Simulation summary

LAK ΔSCF on r2SCAN geometries gives an In atom (neighbours O at 2.03, 2.12, 2.26 and 2.27 Å; H at 1.74 Å; nearest metal In at 3.15 Å; 1.74 Å from the defect) at an O vacancy holding two H (charge 0; as two H on metals; the missing O was bonded to 4 In; nearest metals In at 2.1 Å, In at 2.4 Å, In at 2.7 Å, In at 2.8 Å and In at 3.5 Å) in In$_{2}$O$_{3}$ (amorphous) (remark: not checked against measurements; a learned potential made the glass; includes a lasting rearrangement of the glass) a core-level In 3d binding-energy shift (relative to its element's mean in the defect-free film) of 0.35 eV.

r2SCAN ΔSCF gives an In atom (neighbours O at 2.06, 2.08, 2.10, 2.10 and 2.20 Å; nearest metal Ga at 3.15 Å) in amorphous InGaZnO4 (defect-free, quenched sample 5) (remark: not checked against measurements; a learned potential made the glass) a core-level In 3d binding-energy shift (relative to its element's mean in the defect-free film) of -0.13 eV.

LAK ΔSCF on r2SCAN geometries predicts that an In atom (neighbours O at 2.11, 2.13, 2.15 and 2.19 Å; H at 1.83 Å; nearest metal Ga at 3.09 Å; 1.83 Å from the defect) at an O vacancy holding one H (charge +1; as H on metal; the missing O was bonded to 1 In and 3 Ga; nearest metals Ga at 2.1 Å, Ga at 2.1 Å, In at 2.2 Å, Ga at 2.4 Å and Ga at 3.2 Å) in amorphous indium-gallium oxide (1:2 In:Ga) (remark: not checked against measurements; a learned potential made the glass; without the cell's charged background, about 0.2 eV higher per unit of positive charge) has a core-level In 3d binding-energy shift (relative to its element's mean in the defect-free film) of 0.26 eV.

HSE06 ΔSCF on r2SCAN geometries gives an In atom (neighbours O at 2.11, 2.14, 2.21, 2.25 and 2.27 Å; H at 2.00 Å; nearest metal Ga at 3.19 Å; 2.0 Å from the defect) at interstitial H (charge -1; as H on metal; nearest metals In at 2.0 Å, In at 2.1 Å, In at 2.3 Å, Zn at 2.8 Å and Ga at 3.4 Å) in amorphous In-Ga-Zn-O (In:Ga:Zn = 5:1:3) (remark: not checked against measurements; a learned potential made the glass; usually not the lowest form at this charge; without the cell's charged background, about 0.2 eV higher per unit of positive charge) a core-level In 3d binding-energy shift (relative to its element's mean in the defect-free film) of 0.00 eV.

LAK ΔSCF on r2SCAN geometries predicts that an In atom (neighbours O at 2.06, 2.09, 2.10, 2.22 and 2.35 Å; nearest metal Ga at 3.12 Å) in amorphous In-Ga-Zn-O (In:Ga:Zn = 2:1:1) (quenched structure 4, no defects) (remark: not checked against measurements; a learned potential made the glass) has a core-level In 3d binding-energy shift (relative to its element's mean in the defect-free film) of 0.12 eV.

r2SCAN ΔSCF gives the In self-interstitial (In$_\text{i}$) in zinc blende InP (space group F$\bar{4}$3m) (charge +3, atom: In with 4 P at 2.58 Å and 6 In at 3.17 Å, part of the defect) (remark: such values missed their lab check, which had only other elements; one k-point can split like atoms by about 0.3 eV; less sure, as charge may have moved towards the hole) a core-level In 3d binding-energy shift (relative to the perfect crystal) of 1.53 eV and a final-state (screening) part of the In 3d shift (relative to the perfect crystal) of -0.18 eV.

r2SCAN ΔSCF predicts that an In atom (with a share of the trapped electrons; neighbours O at 2.10, 2.14, 2.16 and 2.47 Å; nearest metal Ga at 2.65 Å; 2.58 Å from the defect) at interstitial H (charge -1; as a hydroxyl; nearest metals Zn at 2.3 Å, In at 2.5 Å, Zn at 2.5 Å, In at 2.6 Å and Ga at 2.7 Å) in amorphous In-Ga-Zn-O (In:Ga:Zn = 2:1:2) (remark: not checked against measurements; a learned potential made the glass; it may ionize in a larger cell; metals trap two of the electrons, and in HSE06 such forms are almost never as stable as charge +1; includes a lasting rearrangement of the glass; without the cell's charged background, about 0.2 eV higher per unit of positive charge) has a core-level In 3d binding-energy shift (relative to its element's mean in the defect-free film) of -0.89 eV.

r2SCAN ΔSCF gives an In atom (neighbours O at 2.09, 2.11, 2.12, 2.15 and 2.17 Å; nearest metal Zn at 3.07 Å; 3.59 Å from the defect) at interstitial H (charge +1; as a hydroxyl; nearest metals Zn at 2.3 Å, In at 2.6 Å, In at 2.6 Å, Zn at 2.6 Å and In at 3.0 Å) in amorphous In-Ga-Zn-O (In:Ga:Zn = 4:2:3) (remark: not checked against measurements; a learned potential made the glass; the structure isn't a minimum in HSE06; includes a lasting rearrangement of the glass; without the cell's charged background, about 0.2 eV higher per unit of positive charge) a core-level In 3d binding-energy shift (relative to its element's mean in the defect-free film) of -0.15 eV.

r2SCAN ΔSCF gives an In atom (with a share of the trapped electrons; neighbours O at 2.13, 2.14 and 2.26 Å; nearest metal Zn at 2.57 Å; 2.4 Å from the defect) at interstitial H (charge -1; as a hydroxyl; nearest metals In at 2.4 Å, In at 2.5 Å, Ga at 2.6 Å, Zn at 2.7 Å and Zn at 2.8 Å) in amorphous In-Ga-Zn-O (In:Ga:Zn = 3:1:2) (remark: not checked against measurements; a learned potential made the glass; metals trap two of the electrons, and in HSE06 such forms are almost never as stable as charge +1; without the cell's charged background, about 0.2 eV higher per unit of positive charge) a core-level In 3d binding-energy shift (relative to its element's mean in the defect-free film) of -0.20 eV.

r2SCAN ΔSCF predicts that an In atom (neighbours O at 2.07, 2.08 and 2.10 Å; H at 1.71 Å; nearest metal In at 3.15 Å; 1.71 Å from the defect) at an O vacancy holding one H (charge +1; as H on metal; the missing O was bonded to 4 In; nearest metals In at 1.9 Å, In at 2.3 Å, In at 2.3 Å, In at 2.4 Å and In at 3.8 Å) in amorphous In-Ga-Zn-O (In:Ga:Zn = 5:1:6) (remark: not checked against measurements; a learned potential made the glass; without the cell's charged background, about 0.2 eV higher per unit of positive charge) has a core-level In 3d binding-energy shift (relative to its element's mean in the defect-free film) of 0.33 eV.

LAK ΔSCF on r2SCAN geometries predicts that an In atom (neighbours O at 2.09, 2.10, 2.17, 2.20, 2.23 and 2.31 Å; nearest metal In at 3.14 Å) in amorphous In-Ga-Zn-O (In:Ga:Zn = 3:1:1) (quenched structure 3, no defects) (remark: not checked against measurements; a learned potential made the glass) has a core-level In 3d binding-energy shift (relative to its element's mean in the defect-free film) of -0.29 eV.

r2SCAN ΔSCF predicts that an In atom (with a share of the trapped electrons; neighbours O at 2.16, 2.18, 2.26, 2.33 and 2.62 Å; nearest metal In at 2.76 Å; 2.53 Å from the defect) at interstitial H (charge -1; as a hydroxyl; nearest metals In at 2.5 Å, In at 2.6 Å, In at 2.6 Å, In at 2.7 Å and In at 3.0 Å) in amorphous indium-zinc oxide (5:1 In:Zn) (remark: not checked against measurements; a learned potential made the glass; it may ionize in a larger cell; metals trap two of the electrons, and in HSE06 such forms are almost never as stable as charge +1; includes a lasting rearrangement of the glass; without the cell's charged background, about 0.2 eV higher per unit of positive charge) has a core-level In 3d binding-energy shift (relative to its element's mean in the defect-free film) of -0.37 eV.

LAK ΔSCF on r2SCAN geometries predicts that an In atom (with a share of the trapped electrons; neighbours O at 2.11, 2.19, 2.22 and 2.24 Å; nearest metal In at 2.86 Å; 2.38 Å from the defect) at interstitial H (charge -1; as a hydroxyl; nearest metals Ga at 2.3 Å, In at 2.4 Å, In at 2.4 Å, Zn at 2.5 Å and Ga at 2.5 Å) in amorphous In-Ga-Zn oxide (In:Ga:Zn = 2:2:1) (remark: not checked against measurements; a learned potential made the glass; it may ionize in a larger cell; metals trap two of the electrons, and in HSE06 such forms are almost never as stable as charge +1; without the cell's charged background, about 0.2 eV higher per unit of positive charge) has a core-level In 3d binding-energy shift (relative to its element's mean in the defect-free film) of -0.78 eV.

r2SCAN ΔSCF gives an In atom (neighbours O at 2.12, 2.13, 2.22, 2.27 and 2.44 Å; H at 1.88 Å; nearest metal In at 3.14 Å; 1.88 Å from the defect) at an O vacancy holding one H (charge +1; as H on metal; the missing O was bonded to 4 In; nearest metals In at 2.0 Å, In at 2.4 Å, In at 2.5 Å, In at 2.6 Å and In at 3.2 Å) in amorphous indium-gallium oxide (3:1 In:Ga) (remark: not checked against measurements; a learned potential made the glass; without the cell's charged background, about 0.2 eV higher per unit of positive charge) a core-level In 3d binding-energy shift (relative to its element's mean in the defect-free film) of 0.17 eV.

LAK ΔSCF on r2SCAN geometries gives an In atom (neighbours O at 2.06, 2.10, 2.14, 2.33 and 2.54 Å; nearest metal Ga at 3.12 Å; 3.83 Å from the defect) at an O vacancy (charge +2; the missing O was bonded to 2 In, 1 Ga and 1 Zn; nearest metals Ga at 1.7 Å, Zn at 2.1 Å, In at 2.4 Å, In at 2.5 Å and In at 3.5 Å) in amorphous In-Ga-Zn-O (In:Ga:Zn = 2:3:1) (remark: not checked against measurements; a learned potential made the glass; includes a lasting rearrangement of the glass; without the cell's charged background, about 0.2 eV higher per unit of positive charge) a core-level In 3d binding-energy shift (relative to its element's mean in the defect-free film) of 0.92 eV.

HSE06 ΔSCF on r2SCAN geometries gives an In atom (with a share of the trapped electrons; neighbours O at 2.11, 2.23, 2.25 and 2.27 Å; nearest metal In at 2.83 Å; 3.62 Å from the defect) at interstitial H (charge -1; as a hydroxyl; nearest metals Ga at 2.4 Å, In at 2.8 Å, In at 3.0 Å, In at 3.1 Å and In at 3.1 Å) in amorphous In-Ga-Zn-O (In:Ga:Zn = 10:1:1) (remark: not checked against measurements; a learned potential made the glass; metals trap two of the electrons, and in HSE06 such forms are almost never as stable as charge +1; includes a lasting rearrangement of the glass; without the cell's charged background, about 0.2 eV higher per unit of positive charge) a core-level In 3d binding-energy shift (relative to its element's mean in the defect-free film) of -0.18 eV.